* MnCo2Pt9 (P4/mmm): GGA-PBEsol (remark: without LO-TO splitting) highest zone-center phonon frequency 216 cm⁻¹
* ScPd₅Sb (P4/mmm): PET-MAD-S 1.6 (machine-learned potential) (remark: without LO-TO splitting) highest zone-center phonon frequency 219 cm⁻¹
* LiSeAsS (Cm): LDA (remark: without LO-TO splitting) highest zone-center phonon frequency 395 cm⁻¹
* Na₂La₂BiCl₅ (I4/mmm): PET-OMat-S+D3(BJ) (machine-learned potential) (remark: without LO-TO splitting) highest zone-center phonon frequency 257 cm⁻¹
* AgAuSnO₂ (C2/c): LDA (remark: doubtful: it relaxed to a cell whose proportions differ from the given one's by over 8%; without LO-TO splitting) highest zone-center phonon frequency 555 cm⁻¹
* ScAlN₂ (C2/m), fixed GaAlN₂ cell: GGA-PBEsol (remark: without LO-TO splitting) highest zone-center phonon frequency 806 cm⁻¹
* Cd2Zn2TeS3 (Cm): MACE-MPA-0 (machine-learned potential) (remark: without LO-TO splitting) highest zone-center phonon frequency 278 cm⁻¹
* CaMg₆La (P6̄m2): PBEsol+U (remark: without LO-TO splitting) highest zone-center phonon frequency 225 cm⁻¹
* Sr₃PbH₂ (Cmcm): HISS (remark: without LO-TO splitting) highest zone-center phonon frequency 1026 cm⁻¹
* BaSrSbI (R3m): GGA-PBEsol (remark: without LO-TO splitting) highest zone-center phonon frequency 125 cm⁻¹
* Pb3SSe2 (P-3m1), -1.5% biaxial strain in the (0001) plane: LDA (remark: without LO-TO splitting) highest zone-center phonon frequency 208 cm⁻¹
* Ti₂Ni₄CdGa (P4/mmm), fixed Ti₂Ni₄InGa cell: PET-OMat-S (machine-learned potential) (remark: without LO-TO splitting) highest zone-center phonon frequency 246 cm⁻¹